Computed values

[DFT-r2SCAN] CuAg3 (P-6m2, No. 187), (11-20) surface, slab thickness = 4.2 Å: density of states N(E) averaged over approximately EF ± 0.2 eV = 0.274 states/eV per atom
[DFT-r2SCAN] Zr8Ir5RhCo2 (Cm): volume = 17.8 Å³/atom
[TM] Ni2UP2 (I4/mmm, No. 139), neutral missing Ni atom, simulation box of 25 atoms: density of states N(E) averaged over approximately EF ± 0.4 eV = 1.059 states/eV per atom, degree of spin polarisation around EF = 40.70 %, net spin magnetization integrated over the cell = 9.805 Bohr magnetons, maximum local spin moment = 1.899 Bohr magnetons
[DFT-HSE06] Be4CoAl (F-43m), Ni substituting for Co, 1 in 8: calculated max. energy gap near EF = 0.334 eV, calculated electronic gap between occupied and empty levels = 0.000 eV
[PBE0-1/3] GdTaO4 (gadolinium tantalate) (P2/c, No. 13): calculated max. energy gap near EF = 7.330 eV, calculated electronic gap between occupied and empty levels = 7.330 eV, maximum local spin moment = 6.949 Bohr magnetons
[MACE-MPA-0 (machine-learned potential)] Ga2Ru2LaB (P4/mmm, No. 123), Li on the Ga site, site fraction 1/8: ΔE_sub = 1.22 eV
[DFT-r2SCAN] PdNi4 (Immm, No. 71): volume = 11.5 Å³/atom
[DFT-HSE06] Nb2BaNaO6 (Cmmm, No. 65): density of states N(E) averaged over approximately EF ± 0.4 eV = 0.161 states/eV per atom